Computed values

When Ni substituting for Si (NiSi) in 3C-silicon carbide in F-43m, #216 (q = -1, 3 unpaired spins) is calculated with HSE06 (partly with r²SCAN force constants) + T-matrix (remark: not checked against measurements; the defect's scattering is probably a little low; a charged defect's resonance can depend on the cell's size; leaves out scattering by the defect's spin or reorientation; from a small supercell, whose images affect the defect strongly), the lowest resonant phonon-scattering frequency (sharp or broad, from the scattering phase shifts) is 6.3 THz.

We ran PBEsol (partly with r²SCAN force constants) + T-matrix on Au substituting for Al (AuAl) in wurtzite aluminum nitride (charge state -2) (remark: not checked against measurements; the defect's scattering is probably a little low; a charged defect's resonance can depend on the cell's size; from a small supercell, whose images affect the defect strongly; rough, as an atom is too loosely held to be harmonic) and found that its lowest resonant phonon-scattering frequency (sharp or broad, from the scattering phase shifts) is 1.0 THz.

When Y substituting for In (YIn) in bixbyite indium oxide in Ia-3, #206 (In site with C2 symmetry, charge state +2) is calculated with r²SCAN + T-matrix (remark: not checked against measurements; the defect's scattering is probably a little low; a charged defect's resonance can depend on the cell's size), the lowest resonant phonon-scattering frequency (sharp or broad, from the scattering phase shifts) is 4.5 THz.

We ran PBEsol (partly with r²SCAN force constants) + T-matrix on Hf on Ga's site in wurtzite GaN in P63mc (charge +1) (remark: not checked against measurements; the defect's scattering is probably a little low; a charged defect's resonance can depend on the cell's size; from a small supercell, whose images affect the defect strongly) and found that its lowest resonant phonon-scattering frequency (sharp or broad, from the scattering phase shifts) is 3.0 THz.

When Y substituting for In (YIn) in indium gallium zinc oxide (ZnInGaO4) in R3m, #160 (ordered approximant, zero net defect charge) is calculated with r²SCAN + T-matrix (remark: not checked against measurements; the real, disordered material conducts heat much less well), the lowest resonant phonon-scattering frequency (sharp or broad, from the scattering phase shifts) is 2.4 THz.

We ran r²SCAN + T-matrix on Bi on a lattice site (BiC) in carbon (C) in Fd-3m, #227 (charge state +1) (remark: not checked against measurements) and found that its lowest resonant phonon-scattering frequency (sharp or broad, from the scattering phase shifts) is 5.0 THz.

When Y substituting for Mg (YMg) in magnesium oxide (MgO) in Fm-3m, #225 (charge state +1) is calculated with PBEsol (partly with r²SCAN force constants) + T-matrix (remark: not checked against measurements; the defect's scattering is probably a little low; a charged defect's resonance can depend on the cell's size), the lowest resonant phonon-scattering frequency (sharp or broad, from the scattering phase shifts) is 5.4 THz.